Computed values

HfSe2 (P-3m1), at 2 GPa by PBE+D3(BJ) (remark: without LO-TO splitting) -> maximum zone-center phonon frequency (no LO-TO splitting) 227 1/cm